First-principles data

DFT-LDA predicts that substitutional Pb on the Al site (PbAl) (site 1 of 2) in Al2 In1 P3 in R3 (1 out of 16) (remark: doubtful: it includes the strain energy of another functional's geometry) has an energy of substitution of 2.61 eV.
DFT (r2SCAN) gives a sheet of Sn2HfSiO6 in R3 (3 layers) (remark: doubtful) an E_vac − E_CBM of 2.36 eV.
r2SCAN50 gives Hg substituting for In in InSnVBr6 in P312 (1 in 6) a total spin moment ms of the cell of 11 μ_B and a maximum site-projected spin moment of 2.648 μ_B.
vdW-DF2 predicts that Fe1 Hf2 Mn3(10-10) in P6_3/mmc (slab thickness = 4.2 Å) has a D(E) averaged from about 0.2 eV below to about 0.2 eV above EF of 0.885 states/eV per atom, an electron spin polarization in an energy window around EF of -9.51 % and a maximum site-projected spin moment of 3.805 μ_B.
DFT (r2SCAN) predicts that the (100) surface of Rb2RuCl4Br2 in I4/mmm (14.2 Å film) (remark: doubtful: the reference from which the result counts may be unsound) has an E_surf of 0.09 J/m^2.
DFT (PBEsol) predicts that a neutral As interstitial in La4BiAs2 in P21/m (28-atom cell) has a D(E) averaged from about 0.4 eV below to about 0.4 eV above EF of 0.717 states/eV per atom.
optB88-vdW predicts that P2 W1 in C2/m has a D(E) averaged from about 0.4 eV below to about 0.4 eV above EF of 0.330 states/eV per atom.
HISS+SOC predicts that Al5 Ga1(11-20) in P-6m2 (slab thickness = 4.3 Å) (remark: doubtful) has an E_vac − EF of 4.29 eV.
r2SCAN+rVV10 predicts that a neutral vacant Zn site (VZn) (site 2 of 4) in S1 Se3 Zn4 in Cm (32-atom supercell, elemental reference states) has a ΔEf of 3.81 eV.
HSEsol gives Ca2 Zn3(100) in Immm (slab thickness = 8.8 Å) a calculated bandgap of 0.00 eV.
DFT (r2SCAN) gives AgGaSe2O8 in C2/m a unit-cell edge length a of 8.142 Å, a length of lattice vector b of 5.402 Å and a lattice constant c of 7.268 Å.
HSE06+D3 predicts that a sheet of Hf2TiSe6 in P-31m (1 layer) has a calculated lowest direct band-gap energy E_dir of 1.448 eV.